{"compound": "Hf1 N2 O1 Zr1", "space_group": "I4mm", "method": "TPSSh", "remark": "doubtful: it includes the strain energy of another functional's geometry", "ΔE_mix vs. I4/mmm Zr2N2O and I4/mmm Hf2N2O [meV per atom]": 1.204}